Simulation summary

1. the gas-phase dissociative electron attachment e⁻ + Ni(vtms)(CO)2 → Ni(vtms)(CO)⁻ + CO, vtms: vinyltrimethylsilane: ωB97M-V//ωB97X-D3(BJ) (remark: not checked against measurements; the double hybrid and the other functionals disagree) thermochemical threshold energy at 0 K 0.84 eV
2. reaction ZrCl4(C2H4)(g) + e⁻ → ZrCl4⁻(g) + C2H4⁺(g) + e⁻: ωB97M-V//ωB97X-D3(BJ) (remark: not checked against measurements) thermochemical threshold energy at 0 K 8.76 eV
3. the gas-phase dissociative electron attachment e⁻ + SiCpMe3 → SiCpMe2⁻ + CH3: PBE0-D3(BJ)//ωB97X-D3(BJ) (remark: not checked against measurements) thermochemical threshold energy at 0 K 2.63 eV
4. the gas-phase dissociative ionization e⁻ + NiMe2 → NiMe + CH3⁺ + 2 e⁻: ωB97M-V//ωB97X-D3(BJ) (remark: not checked against measurements; a ground state's spin is unsure) thermochemical threshold energy at 0 K 11.55 eV